First-principles data

| Compound | Symmetry | System | Functional | Result |
|---|---|---|---|---|
| ZrBeSi | P63/mmc | (10-11) surface | DFT-PBEsol | E_surf 2.48 J/m² |
| La11ScIn8Ga12O48 | C2 | - | r2SCANh | average volume per atom 13.4 Å^3/atom |
| La3SbO7 | Cmcm | (110) surface plane | DFT-r2SCAN | E_surf 1.09 J/m² |
| MgP2N4 | I-4 | - | r2SCAN+rVV10 | bulk elastic modulus 158 GPa |
| orthorhombic SrZrO3 | Pnma | - | r2SCAN+rVV10 | mean surface energy of the equilibrium morphology 1.50 J/m²; percentage of total facet area from the dominant form in the equilibrium morphology 39 %; equilibrium morphology flatness 1; elongation of the Wulff polyhedron 1.01; sphericity of the Wulff shape 0.941; formation energy E_f of 5 nm NPs -3.490 eV/atom |
| CsTl3Se2 | C2/m | neutral selenium vacancy (VSe) | DFT-r2SCAN | M_tot(with vacancy) − M_tot(pristine) 0.00 μB |
| LaBiMg4O8 | P2221 | ISPIN = 1 | DFT-r2SCAN | average volume per atom 12.9 Å^3/atom |
| Ba5Au2O8 | I4/mmm | - | DFT-r2SCAN | formation energy -2.12 eV/atom |